Simulation summary

r2SCAN+U run on Cr2Si5O12 (F222, No. 22) finished: heat of formation = -2.80 eV atom⁻¹
DFT-r2SCAN run on calcium ruthenium oxide Ca2RuO5 (C2/c, No. 15) (remark: the magnetic order is undecided) finished: magnetic moment per atom = 0.25 μB per atom
DFT-r2SCAN run on PbTi11N11 (P4/nmm) finished: volume per atom = 10.9 Å³/atom
DFT-r2SCAN run on AlBrF4 (1 0 0) (P2_1/c, No. 14) (remark: may be polar) finished: surface formation energy = 1.03 J/m2
DFT-r2SCAN run on tungsten molybdenum nitride WMo2N6 (P6_3/mmc, No. 194) finished: volume per atom = 9.5 Å³/atom
r2SCAN+rVV10 run on ScIrSbTe5 (R3m, No. 160) finished: volume per atom = 28.2 Å³/atom
DFT-r2SCAN run on Mg2MnH7 (P42nm) finished: volume per atom = 7.3 Å³/atom
DFT-r2SCAN run on Ti4Ru3Cu3 intermetallic (Pnma, No. 62) finished: crystal density = 8.30 g cm⁻³, ΔE vs. competing phases = 12 meV per atom, cohesion energy = 5.46 eV atom⁻¹, total density of states (TDOS) at EF = 0.32 per eV per atom
DFT-r2SCAN run on yttrium aluminum boride YAlB4 (Cmmm, No. 65), (1 3 1) facet finished: surface formation energy = 2.00 J/m2
DFT-r2SCAN run on CoGeS3 (Cc, No. 9) finished: maximum local magnetic moment = 2.23 Bohr magnetons, volume magnetization μ0M = 0.00 T, energetic preference for ferromagnetism over the lowest-lying alternative ordering = -61 meV per magnetic atom
DFT-r2SCAN run on manganese zirconium nitride MnZr3N5 (Cm, No. 8) finished: magnetic moment per atom = 0.00 μB per atom
r2SCAN+rVV10 run on ZnSn2SiO5 (P2_1/c, No. 14) finished: crystal density = 4.92 g cm⁻³, ΔE vs. competing phases = 103 meV per atom, cohesion energy = 5.02 eV atom⁻¹
DFT-r2SCAN run on TbInSiO5 (P2_1/c, No. 14) (remark: 4f moments left out) finished: magnetic moment per atom = 0.00 μB per atom
DFT-r2SCAN run on BaMgMoO5 (P212121) finished: crystal density = 4.60 g cm⁻³, ΔE vs. competing phases = 87 meV per atom, cohesion energy = 5.67 eV atom⁻¹
r2SCAN+U run on cesium bismuth copper fluoride Cs2BiCu3F11 (Pm, No. 6) finished: crystal density = 5.12 g cm⁻³, ΔE vs. competing phases = 26 meV per atom
r2SCAN+rVV10 run on chromium tungsten selenide Cr2WSe5 (P-3, No. 147) finished: crystal density = 6.86 g cm⁻³, ΔE vs. competing phases = 37 meV per atom, cohesion energy = 4.39 eV atom⁻¹, total density of states (TDOS) at EF = 0.12 per eV per atom